DFT results

Ga substituting for one Si atom 2.1 Å beneath the Ru/Si-terminated (110) surface of CsCl-type RuSi / rev-vdW-DF2 / height h of Ga above the top atoms of the bare surface -2.13 Å / Ga displacement from the ideal lattice site 0.02 Å / shortest Ga–Ru distance 2.50 Å / shortest Ga–Si distance 2.92 Å / Bader charge of the gallium atom 0.60 e / maximum host-atom displacement 0.06 Å